First-principles data

La2GeTe4 (space group C2/m, monoclinic) | r2SCAN+rVV10 | mean atomic volume 32.3 Å³/atom
SrFe2O5 (space group Pmc21, orthorhombic) | r2SCAN+U | density 4.04 g/cm3 | decomposition energy ΔEd (compound minus competing phases) 276 meV atom⁻¹ | D(EF) 0.19 per eV per atom
La2Er2Mg2InAl (space group P-4m2) | r2SCAN, at 300 K with vibrations | r2SCAN volume at room temperature including vibrational effects 27.69 Å³/atom
WC-type vanadium(III) nitride(21-30) slab (space group P-6m2, hexagonal) | DFT (r2SCAN) | E_surf 3.62 J m⁻²
Ba4IrO6(O2) (space group P3121, trigonal) | DFT (r2SCAN) | formation energy from the elements -2.22 eV atom⁻¹
Co2PdAl4 (space group I4/mmm, tetragonal), double counting: fixed, kelvin: 600 | r2SCAN+DMFT at 600 K with a fixed double counting | DMFT magnetic-ion character of the band-edge states (lesser of the two edge values, 0 if there is no gap or a broad band defines it) 0.00 %
Cu2FeGaRh2O7 (space group R3m, rhombohedral) | r2SCAN+U | G 52 GPa | Young's modulus of elasticity 144 GPa
Th3SeS2 (space group P-3m1, trigonal) | DFT (r2SCAN) | mean atomic volume 24.4 Å³/atom
Mg3Sc2N4 (space group Cm, monoclinic), NM calculation | DFT (r2SCAN) | formation energy from the elements -1.24 eV atom⁻¹
Co3O2F4 (space group P21, monoclinic) | DFT (r2SCAN) | maximum on-site magnetic moment 2.64 Bohr magnetons | saturation magnetisation μ_0M_s 0.00 T | energy gain of the FM state over the most stable alternative spin configuration -195 meV per magnetic atom
SrCoPd (space group P21/m) | DFT (r2SCAN) (remark: the magnetic order is undecided) | maximum on-site magnetic moment 2.04 Bohr magnetons | saturation magnetisation μ_0M_s 0.33 T | abs((N_↑ − N_↓)/(N_↑ + N_↓)) at EF 48 % | energy gain of the FM state over the most stable alternative spin configuration 0.0 meV per magnetic atom
PbNiF6 (space group Fm-3m, cubic) | DFT (r2SCAN) | maximum on-site magnetic moment 1.65 Bohr magnetons | saturation magnetisation μ_0M_s 0.00 T | energy gain of the FM state over the most stable alternative spin configuration -47.7 meV per magnetic atom